Within HSE, Mg$_{2}$Zn$_{5}$STe$_{6}$ [Cm, monoclinic] is found to have a theoretical lowest direct bandgap of 2.088 eV.
the scandium selenide ScSe$_{4}$ [P4/mcc, tetragonal] was studied in OFR2, where its formation energy from the elements equals -0.83 eV atom⁻¹.
Within rVV10, thiourea [P2$_{1}$2$_{1}$2, orthorhombic] (at 0.5 GPa) is found to have an atomic volume of 10.3 A^3/atom.
Within GGA-PBEsol, lithium hexafluorotantalate [P4$_{2}$/mcm, tetragonal] (remark: doubtful) is found to have a c lattice constant of 8.870 Å and an average Li-site bond length (4 nearest neighbors) of 2.132 Å.